Calculated properties

Task: estimate the PBEsol result for Zr₄IrPdP₂ [Pm].
Answer: formation energy -1.09 eV atom⁻¹

Task: estimate the SG4 result for Ta₄MoTe₁₀ [R3m].
Answer: average DOS within approximately ±0.4 eV of the Fermi level 0.592 states/eV per atom

Task: estimate the MACE-MPA-0 (machine-learned potential) result for MnRhCoSi [F-43m].
Answer: lowest zone-centre optic mode frequency (negative when imaginary) 191.6 cm-1

Q: What does rev-vdW-DF2 give for AlInSi₂S₆ [P312]?
A: The compression modulus is 38 GPa.

Q: What does r²SCAN give for PuB₆ (plutonium hexaboride) [P4/mmm]?
A: The average DOS within approximately ±0.4 eV of the Fermi level is 0.283 states/eV per atom and the maximum spin magnetic moment on a single atom is 5.097 μB.

Q: What does MACE-MPA-0 (machine-learned potential) give for Al₄PBiSb₂ [I-42m]?
A: The arithmetic mean of the Voigt and Reuss shear moduli is 23.71 GPa, the polycrystalline Young's modulus (Hill) is 62.44 GPa, the C11 is 78.55 GPa, the C12 is 44.14 GPa, the C13 is 47.23 GPa and the C33 is 77.02 GPa.

Task: estimate the r²SCAN result for Ti₅Co₂ [C2/c] (under uniaxial strain of +2% in the [010] direction).
Answer: calculated VBM–CBM gap 0.00 eV

Task: estimate the AM05 result for Cs6AgAuS2 [P-6m2].
Answer: formation energy -0.65 eV atom⁻¹

Task: estimate the PBEsol result for CsAgCdS₂ [P2/c] (remark: doubtful: it relaxed to a cell whose proportions differ from the given one's by over 8%).
Answer: mean atomic volume 27.3 Å³/atom

Q: What does r²SCAN give for CaAu₄Bi₂ [R-3m]?
A: The mean atomic volume is 24.5 Å³/atom.

Task: estimate the r²SCAN result for Cd3SbBr3 [Pm-3m].
Answer: average DOS within approximately ±0.2 eV of the Fermi level 0.119 states/eV per atom, arithmetic mean of the Voigt and Reuss shear moduli 20.15 GPa, polycrystalline Young's modulus (Hill) 52.80 GPa, C11 86.78 GPa, C12 26.04 GPa and C44 15.23 GPa

Task: estimate the PBEsol+DMFT result for RuPt [P4/mmm] (+3.38% [001]/[100] shear strain).
Answer: calculated VBM–CBM gap 0.00 eV